According to PBEsol, a Si_N center (site 2 of 2) in SrMg2N2 in #99 (1 in 16) has a M_tot per cell of 0.998 μ_B and a maximum site-projected spin moment of 0.163 μ_B.
At the r²SCAN level, a neutral v_In center (next to 3 As and 1 Sb) in In4Al3As4Sb3 in #8 (42-atom cell) (remark: doubtful) shows a M_tot per cell of 0.048 μ_B and a maximum site-projected spin moment of 0.008 μ_B.
At the vdW-DF-cx level, a Li_Zn center in ZnMn3O7 in #148 (1 in 4) (remark: not the ground state) shows a M_tot per cell of 35 μ_B and a maximum site-projected spin moment of 2.678 μ_B.
According to r2SCAN+SOC, a neutral v_U center in UO2 in #225 (24-atom cell) has a M_tot per cell of 9.143 μ_B, a maximum site-projected spin moment of 1.449 μ_B and a maximum on-site orbital magnetic moment (absolute value) of 0.979 μ_B.
At the WC level, a Re_Ca center in Ca2Ta2O7 in #227 (1 in 8) shows a M_tot per cell of 5 μ_B and a maximum site-projected spin moment of 3.823 μ_B.
According to PBEsol, a neutral Cd vacancy (site 2 of 3) in Mg3Cd3Se4Te2 in P1 (24-atom cell) (remark: doubtful: the moment doesn't fit the electron count, so bands are partly filled on this k-mesh) has a M_tot per cell of 1.007 μ_B and a maximum site-projected spin moment of 0.161 μ_B.
According to LDA, a neutral v_Ba center in BaSrSi in #216 (24-atom cell) (remark: doubtful) has a M_tot per cell of 0.405 μ_B and a maximum site-projected spin moment of 0.045 μ_B.
At the GAM level, a Bi_V center in Hf2TiV2S10 in #164 (1 in 6) shows a M_tot per cell of 4 μ_B.
At the r²SCAN level, a Rh_Zn center in zinc-blende ZnS (12.5% Rh) shows a M_tot per cell of 3 μ_B and a maximum site-projected spin moment of 1.749 μ_B.
According to r²SCAN, O substituting for N (site 1 of 3) in Mg2TiSiN4 in Pmn21 (1 in 16) has a M_tot per cell of 1 μ_B and a maximum site-projected spin moment of 0.621 μ_B.
According to HSE06, a neutral v_Rb center in RbFe2Te3 in #63 (24-atom cell) has a M_tot per cell of 0.000 μ_B and a maximum site-projected spin moment of 3.283 μ_B.
According to r²SCAN, a neutral v_Al center in AlBNP in #26 (64-atom cell) (remark: doubtful: the moment doesn't fit the electron count, so bands are partly filled on this k-mesh) has a M_tot per cell of 1.33 μ_B and a maximum site-projected spin moment of 0.280 μ_B.
At the r²SCAN level, a neutral Ru_Co center in RuRhCo in #156 (27-atom cell) (remark: doubtful) shows a M_tot per cell of 16.53 μ_B.
At the LDA level, a neutral Cl_Li center in LiOsCl6 in #12 (32-atom cell) shows a M_tot per cell of 0.000 μ_B and a maximum site-projected spin moment of 1.494 μ_B.
According to vdW-DF, In substituting for Ca in CaCl2 in P42/mnm (1 in 8) has a M_tot per cell of 0.999 μ_B and a maximum site-projected spin moment of 0.436 μ_B.
At the PBEsol level, Ga substituting for Si (site 2 of 3) in SiO2 in C2/m (1 in 12) shows a M_tot per cell of 1 μ_B and a maximum site-projected spin moment of 0.147 μ_B.
At the AM05 level, a N_O center (6-fold site) in Rb2LaNb2O7Cl in #123 (14.3% N) shows a M_tot per cell of 1 μ_B.
According to SOGGA, a neutral Mo vacancy in CsFeMo2O8 in P-3m1 (36-atom cell) (remark: not the ground state) has a M_tot per cell of 11 μ_B and a maximum site-projected spin moment of 3.883 μ_B.
According to PBEsol, a Mg_Hf center in SrHfO3 in #62 (1 in 8) has a M_tot per cell of 2 μ_B and a maximum site-projected spin moment of 0.224 μ_B.
At the r2SCAN-L level, a Lu_Hf center in Mg2HfSnO6 in #146 (1 in 4) shows a M_tot per cell of 1 μ_B and a maximum site-projected spin moment of 0.088 μ_B.
According to r2SCAN+rVV10, an In_Mg center in MgAuF5 in #2 (1 in 4) has a M_tot per cell of 1 μ_B and a maximum site-projected spin moment of 0.587 μ_B.
At the EV93 level, a Ra_Rb center in RbCuO in #139 (1 in 12) (remark: doubtful: the moment doesn't fit the electron count, so bands are partly filled on this k-mesh) shows a M_tot per cell of 0.775 μ_B and a maximum site-projected spin moment of 0.031 μ_B.
At the r²SCAN level, In substituting for Hg in Rb2K2HgP2 in R-3m (1 in 4) (remark: doubtful: the moment doesn't fit the electron count, so bands are partly filled on this k-mesh) shows a M_tot per cell of 0.500 μ_B and a maximum site-projected spin moment of 0.032 μ_B.
At the HSE06 level, a neutral v_P center in SrAl2P2 in #194 (40-atom cell) (remark: doubtful) shows a M_tot per cell of 0.500 μ_B and a maximum site-projected spin moment of 0.024 μ_B.
According to TASK, an Ag_Pt center in tetragonal PtS (1 in 16) (remark: doubtful: the moment doesn't fit the electron count, so bands are partly filled on this k-mesh) has a M_tot per cell of 0.778 μ_B and a maximum site-projected spin moment of 0.170 μ_B.
At the r²SCAN level, an As_S center (site 1 of 5) in CdZn5S5Se in #8 (1 in 15) (remark: doubtful: the moment doesn't fit the electron count, so bands are partly filled on this k-mesh) shows a M_tot per cell of 0.750 μ_B and a maximum site-projected spin moment of 0.231 μ_B.
At the r²SCAN level, Mn substituting for Mg (10-fold site) in Mg4AuSn in R-3m (1 in 16) (remark: doubtful) shows a M_tot per cell of 3.681 μ_B.
At the PBEsol+SOC level, a Eu_Gd center in GdCuO2 in #194 (1 in 8) (remark: doubtful) shows a M_tot per cell of 54.64 μ_B, a maximum site-projected spin moment of 6.718 μ_B and a maximum on-site orbital magnetic moment (absolute value) of 0.881 μ_B.
At the rVV10 level, a P_S center in WMoSSe3 in #25 (1 in 8) (remark: doubtful) shows a M_tot per cell of 0.250 μ_B and a maximum site-projected spin moment of 0.043 μ_B.
According to PBEsol, a Fe_In center (site 1 of 8) in In4P3As in #6 (1 in 16) (remark: doubtful: the moment doesn't fit the electron count, so bands are partly filled on this k-mesh) has a M_tot per cell of 3.209 μ_B and a maximum site-projected spin moment of 2.533 μ_B.
At the r2SCAN+D3(BJ)-ATM level, a neutral Na_i center in NaBiZr2O6 in #12 (30-atom cell) shows a M_tot per cell of 1 μ_B and a maximum site-projected spin moment of 0.154 μ_B.
According to r²SCAN, a Ge_N center (next to 3 Al and 1 In) in InAl4N5 in #82 (1 in 20) has a M_tot per cell of 1 μ_B and a maximum site-projected spin moment of 0.232 μ_B.